Computed values

Calculations on OH⁻-mediated Al–N bond scission in the AlN model cluster Al(OH)2(H2O)-NH2 in water (microsolvated by 3 additional H2O, c(etchant) = 1 mol/L, bond hydrolysis) with ωB97M-V/SMD//B3LYP-D4 (remark: this method missed its lab check; the metal has fewer neighbors than in many solids, so may react far more easily than its film; the metal may hold too few waters; ωB97M-V's barriers on metals are below measured ones) yield a gas-phase electronic part of the Gibbs energy barrier at 25 °C of 42.1 kJ/mol, a continuum solvation part of the Gibbs energy barrier at 25 °C of -25.4 kJ/mol, a zero-point part of the Gibbs energy barrier at 25 °C of -8.2 kJ/mol, a thermal enthalpy part of the Gibbs energy barrier at 25 °C of 2.4 kJ/mol and an entropic (-TΔS) part of the Gibbs energy barrier at 25 °C of -7.0 kJ/mol.

With ωB97M-V/SMD//B3LYP-D4, we obtain for the aqueous cleavage of the Si-C bond of Si(OH)2-CH2 in the ring Si(OH)2CH2(SiH2CH2) (a cluster model of SiC or SiCO) by HF (3 further explicit waters, etchant at 1 mol/L, associative path) (remark: this method missed its lab check) a gas-phase electronic part of the Gibbs energy barrier at 25 °C of 78.3 kJ/mol, a continuum solvation part of the Gibbs energy barrier at 25 °C of -42.9 kJ/mol, a zero-point part of the Gibbs energy barrier at 25 °C of 6.3 kJ/mol, a thermal enthalpy part of the Gibbs energy barrier at 25 °C of -2.7 kJ/mol and an entropic (-TΔS) part of the Gibbs energy barrier at 25 °C of 56.9 kJ/mol.